amorphous SiO2 film surface with an areal OH density of 4.1/nm², reaction [CH3O3S]* + Hf(NMe2)4 → NMe2* + [CH3O3S]Hf(NMe2)3 (Hf(NMe2)4 = tetrakis(dimethylamido)hafnium) at a full inhibitor layer of methanesulfonic acid (bound by MeSO3H + OH* → CH3SO3* + H2O; 3.4 per nm²), 1.45 nm² cell by HSE06-D3(BJ)//r2SCAN+rVV10 (remark: not checked against measurements; an unconfirmed saddle; one patch of a glass that a learned potential made; the slab has a lower form) -> transition-state energy (relative to the separated reactants) -0.06 eV, activation barrier (from the adsorbed state) 0.82 eV
amorphous Si3N4 surface with 4.3 NH2 nm⁻² and 4.3 NH nm⁻², reaction N-[C3H7Cl2Si]* + HfCp(NMe2)3 → N-Hf(C5H5)(NMe2)2* + [C3H7Cl2Si]NMe2 (HfCp(NMe2)3 = (cyclopentadienyl)tris(dimethylamido)hafnium) at a full inhibitor layer of trichloro(propyl)silane (bound by Si(nPr)Cl3 + H* → SiC3H7Cl2* + HCl; 2.6 per nm²), 1.16 nm² cell by ωB97M-V//r2SCAN+rVV10 (remark: not checked against measurements; from a constrained structure, not a true saddle; its edge-sharing tetrahedra may be unusually reactive; one patch of a glass that a learned potential made; the slab has a lower form) -> transition-state energy (relative to the separated reactants) 6.10 eV, activation barrier (from the adsorbed state) 7.04 eV